Calculated properties

r²SCAN run on GaIn3N3As (space group P3m1) finished: lattice parameter along the a axis = 3.606 Å, unit-cell parameter c = 12.18 Å, mass density = 6.430 g/cc, average distance from each atom to its closest neighbor = 2.151 Å